First-principles data

formula  space group  case  theory  lattice constant a [Å]  lattice parameter c [Å]  crystallographic density Dx [g/cc]  average distance from each atom to its closest neighbor [Å]  average of the 8 shortest interatomic distances from the Co site [Å]
Ta5WCo4  P4/mmm  at 3 GPa  DFT-r2SCAN  3.167  14.35  15.28  2.649  2.642